First-principles data

FeCuAl (space group P4/nmm) | HSE | calculated band gap Eg: 0.0 eV
α-zirconium diiodide (space group P21/m), atomically thin sheet, 1 layer thick | LDA | hole effective mass (harmonic mean over directions): 0.906 m₀
tetragonal RbAuO (space group I4/mmm) | LDA | calculated band gap Eg: 1.3 eV
InGaSe3 (space group Cc), (010) surface, 6.0 Å film | r²SCAN | calculated lowest direct bandgap: 1.918 eV
Y2TiNbSi2 (space group P-4m2), neutral Ti vacancy, 24-atom cell | r²SCAN (remark: doubtful: the cells may be in different spin or electronic states, so their differences needn't come from the stated change) | spin polarization near EF: 9.15 % | cell spin magnetic moment: 4.505 μ_B
Ta3Si2 (space group P4/mbm), neutral H interstitial, 30-atom cell | HSE | electronic density of states near the Fermi level (within about 0.4 eV): 0.412 states/eV per atom
SnGe5Te6 (space group Pm), neutral Ge vacancy (site 1 of 3), 24-atom cell, from the pure elements | HSE (remark: doubtful: it includes the strain energy of another functional's geometry) | formation energy: 0.6 eV
cubic Cs2GeBr6(110) slab (space group Fm-3m), 15.1 Å thin film | vdW-DF3-opt1 | calculated band gap Eg: 1.1 eV
RhCu (space group I41/amd) | GGA-PBEsol | mean atomic volume: 13 Å^3/atom
monoclinic Sc2Cr2CSi2 (space group C2/m) | GGA-PBEsol | closest atom–atom distance: 1.860 Å
cubic TiAu2Al (space group Fm-3m) | MS-PBEl | electronic density of states near the Fermi level (within about 0.2 eV): 0.426 states/eV per atom | average Fermi velocity: 4.890 10⁵ m/s
orthorhombic CaAu5GaGe (space group Imm2) | HSE (remark: doubtful: it includes the strain energy of another functional's geometry) | mixing energy relative to CaAu5Ga2 and CaAu5Ge2 in the Immm structure: 1.253 meV/atom
monoclinic CuGeSiP3(010) slab (space group Cm), 5.6 Å thin film | PET-OMAD-S (machine-learned potential) | E_surf: 0.9 J m⁻²
tetragonal TiNb2Ru3(110) slab (space group P4/mmm), 4.3 Å thin film | r²SCAN | electronic density of states near the Fermi level (within about 0.2 eV): 0.801 states/eV per atom
monoclinic Y2TaNbN4O2 (space group Pm) | GGA-PBEsol | bulk modulus B: 179 GPa
orthorhombic MgPtPd4(100) slab (space group Cmmm), 5.9 Å thin film | r²SCAN | vacuum work function: 4.8 eV